DFT results

| formula | case | theory | remark | ZPE-uncorrected reaction energy (electronic energies only) [eV] | reaction free energy at 200 °C with each gas at 1 bar [eV] | reaction free energy at 300 °C with each gas at 1 bar [eV] | reaction free energy at 400 °C with each gas at 1 bar [eV] |
|---|---|---|---|---|---|---|---|
| Ti(N(CH3)2)4(g) + 2 SiH4(g) → TiSi2(s) + 2 HN(CH3)2↑ + 2 CH3NCH2↑ + 4 H2↑ | - | RPBE//rev-vdW-DF2 | this method missed its lab check, putting depositions too far uphill | 1.73 | -1.58 | -2.21 | -2.85 |
| reaction Ru(PhEt)(chd)(g) + 16 H2O(g) → Ru(s) + C6H6(g) + 8 CO2(g) + 22 H2(g) | PhEt: ethylbenzene, chd: 1,3-cyclohexadiene | r²SCAN+rVV10//rev-vdW-DF2 | this method missed its lab check, putting depositions too far uphill | 9.20 | -2.12 | -3.65 | -5.25 |
| reaction Co(Me-amd)2(g) + 1/2 CH3OH(g) → Co(s) + 4 HCN(g) + 1/2 CO(g) + 4 CH4(g) | Me-amd: N,N'-dimethylacetamidinate | RPBE//rev-vdW-DF2 | this method missed its lab check, putting depositions too far uphill | 1.27 | -4.11 | -5.10 | -6.07 |
| reaction CuI(g) → Cu(s) + 1/2 I2(g) | - | RPBE//rev-vdW-DF2 | this method missed its lab check, putting depositions too far uphill | -1.14 | -0.67 | -0.58 | -0.49 |
| ZrI4(g) + 4 SiH2Cl2(g) → ZrSi2(s) + 2 SiI2(g) + 8 HCl(g) | - | r²SCAN+rVV10//rev-vdW-DF2 | this method missed its lab check, putting depositions too far uphill | 10.06 | 6.76 | 6.12 | 5.47 |
| reaction MoCp2Cl2(g) + 1/2 Si2H6(g) → Mo(s) + 2 CpH(g) + SiCl2(g) + 1/2 H2(g) | - | optB88-vdW//rev-vdW-DF2 | this method missed its lab check, putting depositions too far uphill | 1.01 | -0.62 | -0.95 | -1.28 |